Within PBE+D4, the (10-10) surface of wurtzite BP in P63mc (13.8 Å film) (remark: doubtful: it includes the strain energy of another functional's geometry) is found to have a surface energy σ of 1.93 J m⁻².